Pt jump between two O neighbors of Si⁴⁺ in Si(001)/SiO$_{2}$ interface model A (site 15, Si-O-Si bond angles of 140° and 139°) by HSE06 hybrid DFT → formation energy with respect to the atom in crystalline silicon 2.88 eV, E$_{mig}$ 1.89 eV
C hopping along Si⁰-Ge(for Si³⁺)-NH(for O) at a Si(110)/SiO2 interface, model D (entry 28: Si-Si 2.34 Å, Si-O-Si 139°) by HSE06 (CP2K, on relaxed structures) → formation energy with respect to the atom in crystalline silicon 1.53 eV, final-state energy relative to the initial state of the hop 1.72 eV
Pb migration along the Si⁰-Si¹⁺-O path at the Si(110)/SiO$_{2}$ interface (model C, entry 45: Si-Si bond length 2.39 Å, Si-O-Si bond angle 141°) under a strain of +3.2% by PET-MAD (a learned potential) → formation energy with respect to the atom in crystalline silicon 2.40 eV, final-state energy relative to the initial state of the hop -1.70 eV
O hopping along Si⁴⁺-N(for O)-Si⁴⁺ in amorphous SiO2, model G (across 21: Si-O-Si 130°) by PET-MAD (a learned potential) → formation energy with respect to the atom in crystalline silicon 1.92 eV, E$_{mig}$ 0.285 eV
one Si atom migrating along the O-Ge-O linkage (Ge in place of Si⁴⁺) around site 9 at the interface of SiO$_{2}$ with (110)-oriented silicon (model B, Si-O-Si angles 130° and 122°) by PET-MAD (a learned potential) → formation energy with respect to the atom in crystalline silicon 2.55 eV, final-state energy relative to the initial state of the hop -1.69 eV
silicon diffusion via Si⁰-Si²⁺-O at the model A SiO$_{2}$/Si(001) interface (entry 3, Si-Si bond length 2.40 Å, Si-O-Si bond angle 126°) by r²SCAN (CP2K, on a learned potential's structure) → formation energy with respect to the atom in crystalline silicon 4.41 eV, E$_{mig}$ 0 eV
Ge hopping along O-Ge(for Si⁴⁺)-O at a Si(001)/SiO2 interface, model A (around 1: Si-O-Si 118° and 132°) by HSE06 (CP2K, on relaxed structures, arrangements: 3) → formation energy with respect to the atom in crystalline silicon 2.84 eV, final-state energy relative to the initial state of the hop -0.446 eV
O hopping along Si³⁺-CH2(for O)-Si⁴⁺ at a Si(001)/SiO2 interface, model A (across 1: Si-O-Si 118°) by PET-MAD (a learned potential) → formation energy with respect to the atom in crystalline silicon 1.35 eV, E$_{mig}$ 0.956 eV
C migration along Si³⁺–O–Ge (Ge substituting for Si⁴⁺) at the Si(110)/SiO$_{2}$ interface under +3.2% strain (model C, across bridge 13, Si–O–Si angle 136°) by PET-MAD (a learned potential) → formation energy with respect to the atom in crystalline silicon 3.73 eV, final-state energy relative to the initial state of the hop -1.20 eV
Si(111)/SiO$_{2}$ interface model A at a strain of +2.0% with one O atom hopping along Si(3+)-GeH$_{2}$-Si(4+) (GeH$_{2}$ replacing O, across #22, 141° Si-O-Si angle) by PET-MAD (a learned potential) → formation energy with respect to the atom in crystalline silicon -0.546 eV, final-state energy relative to the initial state of the hop -0.120 eV
As migration step via Si(+1)–O–Pb (Pb occupying the Si(+4) position) at crossing 34 (164° Si–O–Si angle) of the +0.7%-strained model A Si(110)–SiO$_{2}$ boundary by PET-MAD (a learned potential) → formation energy with respect to the atom in crystalline silicon 2.59 eV, final-state energy relative to the initial state of the hop -0.582 eV
Pb hopping along Si⁰-Ge(for Si³⁺)-O at a Si(001)/SiO2 interface, model A (entry 37: Si-Si 2.33 Å, Si-O-Si 143°) at +3.0% strain by PET-MAD (a learned potential) → formation energy with respect to the atom in crystalline silicon 2.93 eV, final-state energy relative to the initial state of the hop 0.535 eV
P hopping along O-Si⁴⁺-O at a Si(110)/SiO2 interface, model C (around 15: Si-O-Si 136° and 155°) by PET-MAD (a learned potential) → formation energy with respect to the atom in crystalline silicon 3.07 eV, final-state energy relative to the initial state of the hop 1.11 eV
Si hopping along Si⁰-Si²⁺-NH(for O) at a rough Si(001)/SiO2 interface (entry 27: Si-Si 2.45 Å, Si-O-Si 142°) at +1.0% strain by r²SCAN (VASP, relaxed, arrangements: 3) → formation energy with respect to the atom in crystalline silicon 3.15 eV, final-state energy relative to the initial state of the hop -0.666 eV
Tl hopping along Si²⁺-O-Si³⁺ at a rough Si(001)/SiO2 interface (across 31: Si-O-Si 172°) by PET-MAD (a learned potential) → formation energy with respect to the atom in crystalline silicon 3.32 eV, E$_{mig}$ 1.54 eV
N hopping along Si³⁺-CH2(for O)-Si³⁺ at a rough Si(001)/SiO2 interface (across 21: Si-O-Si 146°) at +5.0% strain by HSE06 hybrid DFT → formation energy with respect to the atom in crystalline silicon -0.173 eV, E$_{mig}$ 0.935 eV
interfacial C diffusing along the Se-Si(IV)-O pathway at SiO$_{2}$/Si(001) strained by -6.0% (one O replaced by Se, model B, around site no. 13, θ(Si-O-Si) = 138° and 131°) by PET-MAD (a learned potential) → formation energy with respect to the atom in crystalline silicon 4.10 eV, final-state energy relative to the initial state of the hop 0.875 eV
Mg hopping along O-Si⁴⁺-O in amorphous SiO2, model E (around 50: Si-O-Si 125° and 131°) by PET-MAD (a learned potential) → formation energy with respect to the atom in crystalline silicon -1.09 eV, E$_{mig}$ 1.56 eV
Si(III)–BH–Ge migration path of O at the Si(110)–SiO$_{2}$ boundary (structure D, bridging O replaced by BH and the second Si(III) by Ge, across site 13, Si–O–Si = 137°) by PET-MAD (a learned potential) → formation energy with respect to the atom in crystalline silicon -1.87 eV, final-state energy relative to the initial state of the hop 1.03 eV
B hopping along Si³⁺-Si³⁺-Se(for O) at a thick Si(001)/SiO2 interface, model G (entry 3: Si-Si 2.28 Å, Si-O-Si 126°) by HSE06 hybrid DFT → formation energy with respect to the atom in crystalline silicon 2.13 eV, final-state energy relative to the initial state of the hop 0.853 eV, E$_{mig}$ 1.93 eV
B migration along the O–Si⁴⁺–O path at a thick Si(001)/SiO$_{2}$ interface under +4.0% strain (model F, around site 3, Si–O–Si angles 122° and 130°) by PET-MAD (a learned potential) → formation energy with respect to the atom in crystalline silicon 3.10 eV, final-state energy relative to the initial state of the hop -1.59 eV
Si¹⁺–Si¹⁺–O diffusion pathway for As in Si(111)/SiO$_{2}$ interface model A (entry 35, d_Si–Si = 2.37 Å, θ_Si–O–Si = 139°) strained by +0.4% by PET-MAD (a learned potential) → formation energy with respect to the atom in crystalline silicon 1.98 eV, final-state energy relative to the initial state of the hop 2.53 eV
Si hopping along C(for Si²⁺)-O-Ge(for Si³⁺) at a Si(111)/SiO2 interface, model A (across 12: Si-O-Si 135°) by PET-MAD (a learned potential) → formation energy with respect to the atom in crystalline silicon 0.848 eV, E$_{mig}$ 2.44 eV
sulfur diffusion via O-Si⁴⁺-O around site 126 (Si-O-Si bond angles of 162° and 131°) in +1.0%-strained amorphous SiO$_{2}$ in the presence of an O vacancy by PET-MAD (a learned potential) → formation energy with respect to the atom in crystalline silicon 1.45 eV, final-state energy relative to the initial state of the hop -1.10 eV